First-principles data

We ran HSE06 on the point defect H$_\text{i}$ in amorphous Al$_{42.86}$N$_{14.29}$O$_{42.86}$ (remark: this method missed its lab check in oxides; a learned potential made the glass; only 2 of 6 sites gave a value) and found that its σ[ε$_{vert}$(0→+1) − E$_{VBM}$] over sites is 1.30 eV.
We ran HSE06 on the point defect Sr$_\text{Hf}$ in amorphous Hf$_{16.67}$Si$_{16.67}$O$_{66.67}$ (remark: this method missed its lab check; a learned potential made the glass; only 2 of 6 sites gave a value) and found that its σ[ε$_{vert}$(-2→-1) − E$_{VBM}$] over sites is 0.00 eV.